| Formula | Symmetry | Case | Method | Calculated band-gap energy [eV] | lab value |
|---|---|---|---|---|---|
| Co1 La1 Pd1 Sb2 | P4/nmm | (110) surface plane, 9.0 Å slab | SCAN+rVV10 | 0.00 | - |
| Na1 Ni1 O2 | P2₁/c | - | HSE06 | 2.06 | - |
| Au2 B1 In1 Se4 | I4̄ | - | PBEsol | 0.00 | - |
| Al4 Cu1 Ru1 | P4/nbm | - | HSE06 | 0.00 | - |
| Pt2 Rh1 Ti3 | - | (110)-oriented film, ~8 Å slab cut parallel to the {110} planes of the tetragonal parent structure | HSE06 | 0.00 | - |
| Nb1 Sc2 Zn1 | P4/mmm | (110) surface plane, 6.5 Å slab | HSE03 | 0.00 | - |
| N3 Sc1 Y2 | Immm | (010) surface plane, 7.1 Å slab | HISS | 1.78 | - |
| Ba1 Bi1 F1 S2 | P4/nmm | (100) surface plane, 4.2 Å slab | HSE06 | 2.22 | - |
| Ag1 Cl3 F3 Te1 | Fmm2 | - | PBEsol+D3(BJ) | 0.00 | - |
| Ba1 Se4 Ti1 Zn1 | P4/nbm | (100) surface plane, 4.1 Å slab | vdW-DF-cx | 1.90 | - |
| Cu2 Ir1 Ni1 | P4mm | (110) surface plane, 3.7 Å slab | HSE06 | 0.00 | - |
| C1 Mn2 Zn1 | P6₃/mmc | (101̄0) surface plane, 12.2 Å slab | PBEsol | 0.00 | - |
| Ba1 Rh2 Sn1 | P6₃/mmc | - | HISS | 0.00 | - |
| In4Hf2SnO12 | P1 | - | WC | 2.06 | - |
| ordered Mg₀.₂Cd₀.₄Zn₀.₄S | Cm | (010) surface plane, 7.9 Å slab | HSE06 | 3.29 | - |
| In1 Sb6 Sc1 Se8 Te4 | - | freestanding sheet | HSE06 | 0.97 | - |
| Ir2 Sn2 Zn1 | P3̄m1 | - | HSE06 | 0.00 | - |
| Hg1 I1 Sb1 Te1 | Cm | - | HSE06 | 1.39 | - |
| KCuTe | P-6m2 | (11-20) surface, 15.4 Å film | HSE06 | 1.88 | - |
| Ge1 La4 Sb1 | P2₁/m | - | HSEsol | 0.00 | - |
| Ba1 Ca8 Sr4 | C2/m | (010) surface plane, 8.5 Å slab | HSE06 | 0.00 | - |
| CsAc2F7 | Cmmm | (100) surface, 15.5 Å film | HISS+SOC | 8.10 | - |
| W2S3Te | P2/m | sheet, 3 layers | HISS | 1.51 | - |
| O3-CoO₂ | - | freestanding sheet, N = 4 layers | rVV10 | 0.00 | - |
| SiSe2 | P-4m2 | sheet, 2 layers | LDA (VWN) | 0.96 | bulk SiSe2 (phase not stated): band gap 2.4 eV |
| TlAu3O6 | C2/m | sheet, 1 layer | HISS | 4.11 | - |
| Mo1 Nb1 | Pm3̄m | - | LDA | 0.00 | - |
| Ca1 La2 Zn1 | P4mm | (110) surface plane, 7.7 Å slab | HSE06 | 0.00 | - |
| InAl2NAs2 | - | (11-20) film, about 8 Å thick (on the ordered crystal's own axes), with Sb for the outermost As | PBEsol+D3(BJ)-ATM+SOC | 0.91 | - |
| Al2 As3 In1 | Pmn2₁ | (010) surface plane, 12.4 Å slab | HSE06 | 1.62 | - |
| V5Al | Cmmm | (100) surface, 8.6 Å film | HSE06 | 0.00 | - |
| HfAg | P4/nmm | (001) surface, 19.6 Å film | LDA | 0.00 | - |